{"compound": "hexagonal Mn5Ir", "space_group": "#189", "system": "(10-10) surface plane, 15.1-Å-thick slab", "method": "DFT-LDA", "WF [eV]": 4.24}
{"compound": "orthorhombic CaV2O5", "space_group": "#59", "method": "GGA-PBEsol", "remark": "doubtful", "highest spin moment of any atom [Bohr magnetons]": 0.625}
{"compound": "cubic Sc6In2N", "space_group": "#225", "system": "In_i^0, supercell of 36 atoms", "method": "HSE", "average DOS within approximately ±0.4 eV of the Fermi level [states/eV per atom]": 0.684}
{"compound": "triclinic SnHfSe3", "space_group": "#2", "system": "Ta_Hf, 1/6 substitution", "method": "HSE", "remark": "doubtful: it includes the strain energy of another functional's geometry", "substitution energy [eV]": 2.66}
{"compound": "tetragonal Li2InGaS4", "space_group": "#82", "method": "SevenNet-0 (machine-learned potential)", "formation energy [eV atom⁻¹]": -0.98}
{"compound": "hexagonal EuCdSn", "space_group": "#186", "system": "(10-10) surface plane, 12.7-Å-thick slab", "method": "HSE", "WF [eV]": 4.46}
{"compound": "trigonal ordered Ga0.5Al0.5P", "space_group": "#156", "system": "v_P^0 (next to 3 Al and 1 Ga), 36-atom cell, chemical potentials of the pure elements", "method": "PET-OMat-S (machine-learned potential)", "formation energy [eV]": 3.62}
{"compound": "W3CrB4", "space_group": "Imm2", "system": "(100) surface, 7.7 Å film", "method": "SevenNet-0 (machine-learned potential)", "surface energy [J m⁻²]": 2.80}